{"formula": "monoclinic ZnCa5O6", "sg": "C2/m", "case": "free carriers (electrons)", "xc": "HSE06+SOC", "(S²σ/τ)_max at room temperature [×10¹⁰ W/(m K² s)]": 2.6, "(S²σ/τ)_max at T = 600 K [×10¹⁰ W/(m K² s)]": 7.2, "(S²σ/τ)_max at T = 900 K [×10¹⁰ W/(m K² s)]": 16}
{"formula": "orthorhombic In2Ca3O6", "sg": "Pmc21", "xc": "HSE06", "optical dielectric constant": 3.71, "refractive index": 1.92, "double refraction": 0.050, "below-gap reflectance": 0.100, "electronic contribution to the polarizability [Å³ per formula unit]": 16.5}